We ran rVV10 on monoclinic NbV<sub>2</sub>S<sub>6</sub> (Cm, #8) and found that its energy of mixing from NbS2 and VS2 in the R3m structure is 6.701 meV/atom and its Poisson's ratio (Hill average) is 0.277. When monoclinic Zr<sub>5</sub>NbC<sub>5</sub> (C2/m, #12) is calculated with DFT (PBEsol), the density of states within about 0.4 eV of the Fermi level is 0.333 states/eV per atom, the shear modulus (Hill average) is 148.0 GPa, the Young's modulus (Hill average) is 362.2 GPa, the Poisson's ratio (Hill average) is 0.224, the longitudinal speed of sound in a polycrystal is 7.805 km/s and the transverse speed of sound in a polycrystal is 4.656 km/s. When a neutral N interstitial in Sr8PtBi5 (I-4) (28-atom cell) is calculated with r2SCAN meta-GGA, the largest shift of a host atom is 1.450 Å. When a neutral Li interstitial in TaSn2SSe5 (Cm) (27-atom cell, from the pure elements) is calculated with rev-vdW-DF2 (remark: doubtful: it includes the strain energy of another functional's geometry), the formation energy is -1.78 eV. We ran DFT (PBEsol) on Ruddlesden–Popper NaPrTiO<sub>4</sub>(1 0 0) surface (9.3 Å thin film) and found that its work function is 2.43 eV. When tetragonal LiBS<sub>2</sub> (lithium metathioborate) (I-42d, #122) is calculated with PBEsol+SOC (remark: doubtful: it includes the strain energy of another functional's geometry), the formation energy is -0.85 eV/atom. We ran DFT-LDA on orthorhombic Pd<sub>2</sub>Au<sub>3</sub>In<sub>8</sub>(1 0 0) surface (Cmmm, #65) (9.2 Å thin film) and found that its density of states within about 0.2 eV of the Fermi level is 0.410 states/eV per atom. When the (010) surface of Y6CoBr10 (P-1) (8.0 Å film) is calculated with DFT (PBEsol), the electron affinity is 3.80 eV.